Calculated properties

Task: estimate the Stillinger-Weber (force field) result for Zn2SeTe (R3m) (+1.5% biaxial strain in the (0001) plane, other dimensions held) (remark: without LO-TO splitting).
Answer: highest optical phonon frequency at Γ 305 1/cm

Task: estimate the GGA-PBEsol result for monoclinic ordered Hf₀.₂₅Zr₀.₂₅Ti₀.₅O₂ (C2/m) (under biaxial strain of -1% in the (100) plane).
Answer: V/N 11.3 Å³ per atom

Task: estimate the PET-OMat-S (machine-learned potential) result for Co4TiAl3 (Im-3m) (remark: without LO-TO splitting).
Answer: highest optical phonon frequency at Γ 364 1/cm

Q: What does revPBE give for cubic BeAl (Pm3̄m)?
A: The formation energy per atom is 0.28 eV per atom.

Q: What does GGA-PBE give for trigonal LuCu₂InO₄ (P3̄m1)?
A: The ρ_calc is 6.843 g/cm³, the average nearest-neighbor distance is 1.936 Å, the a-axis length is 3.416 Å and the unit cell dimension c is 11.55 Å.

Task: estimate the GGA-PBE result for rhombohedral Ti₂Pt₂AlP (R3m).
Answer: V/N 17.4 Å³ per atom

Q: What does GW (G₀W₀@PBE) give for zinc-blende GaN (-1.5% uniaxial deformation along [111])?
A: The calculated VBM–CBM gap is 2.59 eV.
In the lab, unstrained GaN (zincblende, F-43m) shows a band gap of 3.24 eV (300 K, direct).

Q: What does HSE06 hybrid DFT give for MgS (F-43m)?
A: The calculated lowest direct band-gap energy E_dir is 4.513 eV.

Q: What does CHGNet 0.3.0 (machine-learned potential) give for hexagonal LaRu₃Si₂ (P6/mmm) (remark: without LO-TO splitting)?
A: The highest optical phonon frequency at Γ is 334 1/cm.

Task: estimate the GGA-PBEsol result for rock-salt MgTe (+1.5% equibiaxial strain in (001), other strain components zero).
Answer: average nearest-neighbor distance 2.953 Å, minimum distance from Te to its nearest neighbors 2.953 Å and longest Te bond length in the first coordination shell 2.997 Å

Task: estimate the AM05 result for orthorhombic Fe₃PtB₂ (Fmm2).
Answer: density of states N(E) averaged over approximately E_F ± 0.2 eV 0.649 states/eV per atom, spin polarisation near the Fermi level -22.05 % and largest atomic spin magnetic moment 1.976 μ_B

Q: What does PET-OMat-S (machine-learned potential) give for Co3Ni3Cu2 (Pmm2) (-1% biaxial strain in the (100) plane)?
A: The V/N is 10.9 Å³ per atom.

Q: What does PBE+D3(BJ) give for trigonal HfTe₂ (P3̄m1)?
A: The density of states N(E) averaged over approximately E_F ± 0.2 eV is 0.295 states/eV per atom and the average Fermi velocity is 5.130 10⁵ m/s.

Q: What does PBE+U give for monoclinic Na₆Ni₅Ag₂O₁₀ (Cm)?
A: The largest atomic spin magnetic moment is 1.730 μ_B.

Task: estimate the GGA-PBE result for HfZrSi2O8 (I-4m2) (-2.4% uniaxial strain along [100]).
Answer: directional harmonic mean hole mass ⟨1/m_h*⟩⁻¹ 2.181 m_e, E(ε) − E(0) 7.603 meV atom⁻¹ and applied uniaxial stress (σ > 0 for tension) -9.006 GPa

Task: estimate the PW91 result for CdAs2 (I4122) (+1% biaxial strain in the (001) plane).
Answer: V/N 27.0 Å³ per atom

Task: estimate the GGA-PBEsol result for trigonal In₃AlGa₂N₆ (P31m) (+3% uniaxial deformation along [0001]).
Answer: V/N 13.4 Å³ per atom

Task: estimate the PBE+rVV10L result for monoclinic ordered AgAsS₁.₅Te₀.₅Se (Cm).
Answer: density of states N(E) averaged over approximately E_F ± 0.2 eV 0.306 states/eV per atom

Task: estimate the r2SCAN meta-GGA result for a nanosheet of Ge₂CrWTe₆.
Answer: net magnetic moment μ 0.59 μB/atom

Task: estimate the GGA-PBE result for tetragonal BaCdMoWO₈ (I4̄) (remark: doubtful: it includes the strain energy of another functional's geometry).
Answer: formation energy per atom -2.17 eV per atom

Q: What does DFT-LDA give for tetragonal SnZnSe₂ (P4/mmm)?
A: The density of states N(E) averaged over approximately E_F ± 0.2 eV is 0.464 states/eV per atom and the average Fermi velocity is 6.082 10⁵ m/s.

Task: estimate the PET-OMAD-S (machine-learned potential) result for vacancy-ordered double perovskite Cs₂HfI₆ (under biaxial strain of +2% in the (110) plane).
Answer: lowest zone-center optical phonon frequency (negative if imaginary) 10.70 1/cm

Task: estimate the DFT-LDA result for orthorhombic ordered Ge₀.₅Sn₀.₅O₂ (Cmmm) (-3% uniaxial deformation along [010]).
Answer: V/N 10.1 Å³ per atom

Task: estimate the rigid-ion Morse (force field) result for orthorhombic Sr₂ZrSnO₆ (Amm2).
Answer: V/N 14.0 Å³ per atom